DFT results

* orthorhombic Na3AlP2 (space group Ibam): r2SCAN meta-GGA phonon free energy at 50 K 37 meV atom⁻¹, phonon free energy at 100 K 34 meV atom⁻¹, phonon free energy at 200 K 17 meV atom⁻¹, phonon free energy at 298 K -9 meV atom⁻¹, phonon free energy at 600 K -133 meV atom⁻¹, phonon free energy at 1000 K -355 meV atom⁻¹